Calculated properties

With HSE06, we obtain for intermetallic Fe2Rh (space group Fd-3m) a mean density of states in a window of roughly ±0.2 eV centred on EF of 0.515 states/eV per atom, a spin polarization ratio near the Fermi energy of -60.15 % and a largest on-site spin moment of 3.199 μ_B.